First-principles data

Crystal  Theory  Volume [Å³/atom]
beta-B4O7Zn  SevenNet-0 (machine-learned potential)  7.8